DFT results

r2SCAN gives LuMgFe8B2 [P6/mmm] a magnetization M of 1.49 Bohr magnetons per atom.